{"formula": "Cs₄MnS₄", "sg": "P4₂/nmc, tetragonal", "xc": "r2SCAN+rVV10", "hole effective mass in the ab plane [m₀]": 1.6, "hole mass parallel to the c-axis [m₀]": 4.3}
{"formula": "Cs2PuCl4", "sg": "I4/mmm", "xc": "r2SCAN+rVV10", "total DOS at the Fermi energy calculated with SOC [per eV per atom]": 0.47}